Calculations on BaLi2Se4Sn [#113] with DFT (PBE) yield a density of states N(E) averaged over approximately E_F ± 0.4 eV of 0.418 states/eV per atom and a configurational energy (I-42m ordering taken as zero) of 244.8 meV atom⁻¹. Calculations on NbO6Sr2Ti [#123] (+0.5% biaxial strain in the (001) plane) with DFT (PBEsol) yield a strain perpendicular to the (001) plane of -0.261 %. Calculations on Ge2Si5Sn3 [#8] (+3% biaxial strain in the (001) plane, other dimensions held) with GFN1-xTB (tight binding) yield an energy relative to the unstrained structure of 20.14 meV atom⁻¹ and an average of the two in-plane principal stresses (tension taken as positive) of 3.898 GPa. With PET-MAD-S 1.6 (machine-learned potential), we obtain for Pd2NCl [P42] a mean atomic volume of 19.1 A^3/atom.